DFT results

According to r2SCAN, a slab cut parallel to the (001) plane of BiLaO$_{4}$ (about 10 Å thick (on the ordered crystal's own axes), with S for the outermost O) has an ionization potential of 6.12 eV.

At the rev-vdW-DF2 level, Ge$_{2}$Rh$_{5}$Si(100) surface [Pbam] (10.7 Å film) shows an electronic DOS in a window of about ±0.2 eV centered on the Fermi energy of 0.697 states/eV per atom.